HISS predicts that interstitial F next to interstitial H in monoclinic HfO2 in P21/c (net spin 1 μB at charge -1 and 0 μB at charge -2, in a metastable form at charge -1) (remark: one charge is never the lowest (negative U); the pair isn't bound at some charges; the host also self-traps holes; such values missed their lab check) has an emission FWHM at 0 K for hole capture in charge state -2 of 0.60 eV.